NaAgF4 [I4/mcm]
functional: DFT (r2SCAN)
density: 4.37 g/cm³
energy above competing phases: -87 meV/atom
cohesive energy: 3.12 eV/atom
experimental value: density 4.23 g/cm³ (KBrF4 type, powder, X-ray density)

Na2BeSe2 [Ibam]
functional: DFT (r2SCAN)
density: 3.36 g/cm³
energy above competing phases: -21 meV/atom
cohesive energy: 3.36 eV/atom